Computed values

At the r²SCAN level, cubic SrF2 in Fm-3m (C1 (fluorite) structure, fully relaxed tensile deformation in the [100] direction) shows a transverse strain (along [010], at 1% tensile strain) of -0.3 %, a transverse strain (along [010], at 2.5% tensile strain) of -0.7 %, a transverse strain (along [010], at 5% tensile strain) of -1.3 %, a transverse strain (along [010], at 7.5% tensile strain) of -1.9 %, a transverse strain (along [010], at 10% tensile strain) of -2.4 % and a transverse strain (along [010], at 12.5% tensile strain) of -2.8 %.

According to r2SCAN-D4/SMD//B3LYP-D4, the hydrolysis of the Si-Si bond in Si(SiH3)(OH)2-SiH3 (a cluster model of silicon) in aqueous solution (direct mechanism in pure water, no adduct, 2 extra explicit H2O) (remark: this method missed its lab check; a lower path may exist) has a Gibbs energy barrier at 25 °C (largest rise from the reactants or any minimum reached first) of 89.1 kJ/mol and a log10 of the Eyring rate per bond in s⁻¹ (25 °C, in pure water) of -2.8.

At the transition-state theory with Eckart tunneling on PBE0-D3(BJ)//ωB97X-D3(BJ) level, the bimolecular gas-phase abstraction step H + Ta(CH3O)5 → Ta(CH3O)4(HCHO) + H2 (remark: not checked against measurements) shows a log10 of the rate constant in cm³ molecule⁻¹ s⁻¹ (100 °C, high-pressure limit) of -12.2, a log10 of the rate constant in cm³ molecule⁻¹ s⁻¹ (200 °C, high-pressure limit) of -12.0, a log10 of the rate constant in cm³ molecule⁻¹ s⁻¹ (300 °C, high-pressure limit) of -11.8 and a log10 of the rate constant in cm³ molecule⁻¹ s⁻¹ (400 °C, high-pressure limit) of -11.6.

According to r2SCAN on HSE06 geometries, Au on C's site in C in Fd-3m (charge +1, spin 1, about C3v symmetry, nucleus: C with 4 C at 1.52 to 1.55 Å, 3.94 Å from the atom with the most spin, mean of 6 alike) (remark: in a test radical the isotropic part was over 25% off the all-electron value) has an isotropic ¹³C hyperfine coupling a of 18.2 MHz and an axial ¹³C hyperfine coupling b (A∥ = a + 2b) of 2.33 MHz.